Relaxed structures from a DFT study of these cases, among others:
- the reaction Cr(CH3)* + F* + CH4(g) → Cr(CH3)2* + HF(g) at a top Cr atom (originally bonded to 5 F) on CrF3(01-12) at its fivefold site
- the reaction Cr(CH3)2* + F* → Cr vacancy + CrF(CH3)2(g) at a top Cr atom (originally bonded to 5 F) on CrF3(01-12) at its fivefold site
- the reaction Cr* + 3 F* → Cr vacancy + CrF3(g) at a top Cr atom (originally bonded to 5 F) on CrF3(01-12) at its fivefold site
- the reaction Cr* + 3 F* + 2 CH4(g) → Cr vacancy + CrF(CH3)2(g) + 2 HF(g) at a top Cr atom (originally bonded to 5 F) on CrF3(01-12) at its fivefold site
- the vacancy left by removing a top Cr atom (originally bonded to 5 F) and 3 F on CrF3(01-12) at its fivefold site
- the etch reaction CrF3(s) + 2 CH4(g) → CrF(CH3)2(g) + 2 HF(g) of bulk CrF3 (R-3c)
- the reaction Cr(CH3)* + F* + Al(CH3)3(g) → Cr(CH3)2* + AlF(CH3)2(g) at a top Cr atom (originally bonded to 5 F) on CrF3(01-12) at its fivefold site
- the reaction Cr* + 3 F* + 2 Al(CH3)3(g) → Cr vacancy + CrF(CH3)2(g) + 2 AlF(CH3)2(g) at a top Cr atom (originally bonded to 5 F) on CrF3(01-12) at its fivefold site

They can include metastable forms and reference structures, such as a clean host or a free molecule. Learned potentials proposed many of the starting structures, and made any amorphous part.

A slab (2 C, 30 Cr, 88 F and 6 H atoms, net moment 0.7 μB), relaxed in r2SCAN+rVV10 with the first 35 atoms held:
126
Lattice="11.023 0 0 0.7029 11.5167 0 0 0 30" pbc="T T F"
F 10.505 0.51 6
F 6.237 2.813 6
F 1.968 5.116 6
F 8.722 7.419 6
F 4.454 9.723 6
F 7.786 0.97 7.193
F 1.768 1.295 7.165
F 3.517 3.273 7.193
F 8.522 3.598 7.165
F 10.272 5.576 7.193
F 4.253 5.902 7.165
F 6.003 7.88 7.193
F 11.008 8.205 7.165
F 1.734 10.183 7.193
F 6.739 10.508 7.166
Cr 0.154 0.328 7.63
Cr 6.909 2.632 7.63
Cr 2.64 4.935 7.63
Cr 9.395 7.238 7.63
Cr 5.126 9.542 7.63
Cr 3.521 1.508 7.804
Cr 10.276 3.811 7.804
Cr 6.007 6.115 7.804
Cr 1.739 8.418 7.804
Cr 8.493 10.721 7.804
F 5.362 1.619 8.185
F 10.344 1.972 8.191
F 1.093 3.922 8.186
F 6.075 4.276 8.191
F 7.848 6.226 8.186
F 1.807 6.579 8.191
F 3.579 8.529 8.186
F 8.561 8.882 8.191
F 10.333 10.832 8.186
F 4.292 11.186 8.191
F 0.868 0.135 9.471
F 3.031 1.977 9.504
F 7.616 2.48 9.475
F 9.721 4.299 9.487
F 3.344 4.837 9.506
F 5.55 6.562 9.543
F 10.062 7.086 9.498
F 1.264 8.882 9.533
F 5.832 9.386 9.483
F 8.021 11.156 9.528
F 0.327 2.455 10.65
F 0.992 5.089 10.69
F 4.645 0.192 10.77
F 9.564 0.461 10.761
F 5.286 2.81 10.768
F 7.088 4.796 10.824
F 2.847 7.103 10.829
F 3.517 9.726 10.775
F 7.768 7.359 10.886
F 9.594 9.359 10.862
Cr 0.377 0.633 11.205
Cr 7.129 2.936 11.231
Cr 10.504 4.062 11.214
Cr 5.359 9.863 11.234
Cr 3.765 1.799 11.284
Cr 2.8 5.252 11.271
Cr 9.63 7.5 11.285
Cr 1.993 8.721 11.308
Cr 8.741 10.995 11.324
Cr 6.205 6.39 11.363
F 2.201 0.802 11.704
F 7.14 1.104 11.724
F 8.963 3.079 11.731
F 2.822 3.401 11.663
F 11.479 7.673 11.702
F 9.671 5.661 11.791
F 5.349 8.037 11.771
F 7.181 10.003 11.764
F 1.114 10.338 11.805
F 4.619 5.436 11.853
F 0.284 3.786 12.877
F 10.866 1.16 13.002
F 4.416 1.66 13.037
F 6.602 3.441 13.018
F 4.865 10.366 13.05
F 2.131 5.643 13.096
F 9.205 7.817 13.14
F 2.753 8.635 13.055
F 9.415 10.9 13.076
F 6.792 6.225 13.162
F 2.825 3.445 14.167
F 0.522 8.242 14.17
F 2.167 0.925 14.3
F 7.192 1.208 14.405
Cr 1.244 4.445 14.352
F 7.256 10.128 14.417
F 5.595 8.177 14.503
F 8.863 3.257 14.643
F 10.829 5.803 14.713
Cr 0.354 1.033 14.767
Cr 7.103 3.051 14.762
Cr 5.435 10.043 14.798
F 1.196 10.674 14.76
Cr 3.705 1.902 14.881
Cr 9.953 7.623 14.884
Cr 2.111 8.967 14.853
Cr 8.795 11.136 14.949
Cr 6.46 6.577 15.071
F 0.454 2.88 15.216
F 5.267 2.875 15.34
F 9.574 9.415 15.323
F 4.652 0.292 15.371
F 9.644 0.717 15.424
F 6.935 4.804 15.46
F 8.208 7.094 15.475
F 3.7 9.788 15.516
F 2.365 7.435 15.839
F 2.013 4.931 16.011
F 2.918 2.022 16.48
F 10.735 7.592 16.638
F 8.149 11.293 16.6
F 5.724 6.794 16.655
H 9.988 4.582 16.894
Cr 0.963 6.188 16.944
C 10.667 4.903 17.692
H 11.196 4.035 18.093
H 2.802 7.206 18.379
H 10.099 5.396 18.484
C 1.918 6.614 18.618
H 2.198 5.668 19.087
H 1.232 7.165 19.267

A molecule (2 C, 1 Cr, 1 F and 6 H atoms, net moment 3 μB), relaxed in r2SCAN+rVV10:
10
pbc="F F F"
Cr 0.242 -0.696 -0.601
F -0.603 -1.21 -2.038
C 0.903 1.174 -0.66
H 1.528 1.315 -1.547
H 0.079 1.889 -0.672
H 1.51 1.333 0.239
C -0.785 -0.918 1.081
H -0.105 -0.691 1.91
H -1.642 -0.243 1.119
H -1.127 -1.954 1.168
